[r2SCAN] CsAlTe3 in P21/c: volume = 41.7 Å³ per atom
[r2SCAN] Ca3Mg7Pt4 in C2/m, (111) slab: work function = 3.21 eV
[PBEsol] Fe6ZnInN2 in Fm-3m: formation energy = -0.15 eV per atom
[the study of adsorption in HSE06+D4 (starting from r2SCAN's structures)] MgZr4N5 in I4/m, (001) slab: adsorption energy of O by HSE06+D4 = -0.35 eV